compound; system; functional; remark; interlayer distance between the facing atomic planes of layers 1 and 2 from the bottom [Å]; interlayer distance between the facing atomic planes of layers 2 and 3 from the bottom [Å]; interlayer distance between the facing atomic planes of layers 3 and 4 from the bottom [Å]; interlayer distance between the facing atomic planes of layers 4 and 5 from the bottom [Å]; interlayer distance between the facing atomic planes of layers 5 and 6 from the bottom [Å]
6-layer WS2 (stacking AbA/CaC/AbA/CaC/AbA/BcB); bottom-up stacking notation, uppercase anions; optB86b-vdW; not checked against measurements; 3.067; 3.065; 3.065; 3.065; 3.067